DFT results

NbTaN2 (space group P-6m2) by WC (remark: doubtful: it includes the strain energy of another functional's geometry) -> energy of formation -1.3 eV/atom
Bi2SeTe2, sheet, two layers, parallel, Te over Se by HSEsol -> calculated band gap 0.9 eV
ideal β-cristobalite silica by HSE06 -> calculated band gap 7.1 eV; vs measured: SiO2 (quartz, P3121): band gap = 9.0 eV (approximate)
BiSbSTe2, two-dimensional crystal, bilayer, one layer rotated by 180°, Te directly above Te by PBE+D3(BJ) (remark: doubtful) -> ionization energy 4.9 eV
Al3PAs2 (space group Imm2) by r2SCAN -> volume 22 Å³/atom
LaYGe4 (space group P6/mmm), 2 + 2 superlattice by r2SCAN -> volume 23 Å³/atom
PbSnSeTe (space group P4/mmm) by PBE -> lattice constant a 4.482 Å, lattice constant c 6.305 Å, density 6.981 g/cm³, mean distance to the nearest neighbour 3.152 Å, mean distance from Te to its 6 nearest neighbours 3.164 Å
Mo6IrPt (space group P-4m2), 2 + 2 superlattice by PBE -> density 12.79 g/cm³, mean distance to the nearest neighbour 2.563 Å, lattice constant a 4.994 Å, lattice constant c 10.03 Å, mean distance from Pt to its 12 nearest neighbours 2.801 Å, mean distance from Ir to its 12 nearest neighbours 2.790 Å
CdPbSeTe (space group R3m) by PBEsol -> calculated band gap 0.0 eV
GeSb2S4, two-dimensional crystal by MS2 (remark: doubtful) -> ionization energy 5.1 eV
ZnGaSb (space group F-43m) by LDA (remark: doubtful: it includes the strain energy of another functional's geometry) -> energy of formation 0.2 eV/atom
Na4SiGeO6 (space group Cm), 2 + 2 superlattice by LDA -> density 3.126 g/cm³, mean distance to the nearest neighbour 1.864 Å, lattice constant a 6.078 Å, lattice constant b 10.56 Å, lattice constant c 9.551 Å, β of the conventional cell 90.01 °
Cu4CoNiSn2 (space group C2/m), 2 + 2 superlattice by PBE -> volume 14 Å³/atom
ZrVSiGe (space group Pmm2) by rVV10 -> density of states within about 0.4 eV of the Fermi level 0.807 states/eV per atom
Pt2SrBaAs2 (space group P-3m1) by PBE -> volume 26 Å³/atom
Zn2C2Co3Ni3 (space group R-3m), (2,2) superlattice by SevenNet-0 (machine-learned potential) -> energy of formation -0.1 eV/atom
ZnGeAsP (space group P-4), (2,2) superlattice by r2SCAN -> calculated band gap 1.2 eV
NbOS, sheet, two layers, turned 180°, O over Nb by optB86b-vdW (remark: doubtful) -> work function 6.1 eV
Ta4Si3Ge (space group Pmmm) by PET-MAD-S 1.6 (machine-learned potential) -> shear modulus (Hill average) 89.07 GPa, Young's modulus (Hill average) 227.9 GPa, highest zone-centre vibration of the computed cell 426.2 cm⁻¹
Ni2SSe (space group P-6m2) by PBE -> energy of formation -0.2 eV/atom
BeBrCl (space group Pccm), (2,2) superlattice by PBE+D3(BJ) -> calculated band gap 5.5 eV
PdNiPt2Si2 (space group P-4m2), (2,2) superlattice by WC -> density of states within about 0.4 eV of the Fermi level 0.427 states/eV per atom
AlInCdS4, two-dimensional crystal, bilayer, 180° twist, S above subsurface S by PBE+D3(BJ) (remark: doubtful) -> ionization energy 5.1 eV
HfZrV2Re2 (space group Pmma), 2 + 2 superlattice by PBEsol -> energy of formation -0.4 eV/atom